At the LDA level, the (10-10) facet of intermetallic Fe2Ni (P-3m1, trigonal) (16.8-Å-thick slab) shows a surface energy of 2.85 J m-2.

At the r2SCAN+rVV10 level, the (110) facet of intermetallic Cr2In (I4/mmm, tetragonal) (8.5-Å-thick slab) (remark: doubtful: it includes the strain energy of another functional's geometry) shows a surface energy of 1.72 J m-2.

According to PET-OMat-S (machine-learned potential), the (110) facet of ordered Ta0.5Nb0.5Ru (P4/mmm, tetragonal) (4.3-Å-thick slab) has a surface energy of 2.31 J m-2.

According to GGA-PBEsol, the (11-20) facet of Al3NP2 (P3m1, trigonal) (7.2-Å-thick slab) has a surface energy of 0.58 J m-2.

According to LDA, the (10-10) facet of NiAs-type TiS (8.3-Å-thick slab) has a surface energy of 1.52 J m-2.

At the PET-OMat-S (machine-learned potential) level, the (10-10) facet of intermetallic CoZn (P6_3/mmc, hexagonal) (9.0-Å-thick slab) shows a surface energy of 1.07 J m-2.

At the GGA-PBE level, the (010) facet of titanium aluminum arsenide (TiAlAs) (Fdd2, orthorhombic) (11.1-Å-thick slab) shows a surface energy of 1.49 J m-2.

According to AM05, the (010) facet of hafnium tantalum chromium nitride (HfTaCrN3) (Imm2, orthorhombic) (8.7-Å-thick slab) (remark: doubtful: it includes the strain energy of another functional's geometry) has a surface energy of 1.24 J m-2.

According to MACE-MPA-0 (machine-learned potential), the (010) facet of gallium aluminum antimonide (GaAl2Sb3) (Cm, monoclinic) (13.0-Å-thick slab) has a surface energy of 0.50 J m-2.

At the GGA-PBEsol level, the (001) surface of ThB12 (Fm-3m) (3.8 Å film) shows a surface energy of 3.57 J m-2.

At the SevenNet-0 (machine-learned potential) level, the (101) facet of tantalum silicide (TaSi2) (I4/mmm, tetragonal) (9.1-Å-thick slab) shows a surface energy of 1.24 J m-2.

According to LDA, the (10-10) facet of 6H-ZnS (P6_3mc, hexagonal) (11.1-Å-thick slab) (remark: doubtful: it includes the strain energy of another functional's geometry) has a surface energy of 1.07 J m-2.